DFT results

| Crystal | System | Theory | Remark | Reaction energy (from the separated reactants to the adsorbed products) [eV] |
|---|---|---|---|---|
| bare Ru(0001) | reaction SiH4 → SiH3* + H*, 1.01 nm² cell | RPBE//r2SCAN+rVV10 | not checked against measurements; other bonds change too | -2.18 |